KLi₂F₃ (potassium lithium fluoride) (I4/mmm, #139) by r²SCAN+D3(BJ) → static dielectric constant 7.2
K₂TeO₃ (P321, #150) by r2SCAN meta-GGA → static dielectric constant 6.8
Li2PtO3 (C2/m), at 5 GPa by r²SCAN+D3(BJ) → static dielectric constant 13.5
InCsC₂S₆ (R3̄, #148) by DFT (PBEsol) (remark: doubtful) → static dielectric constant 12.1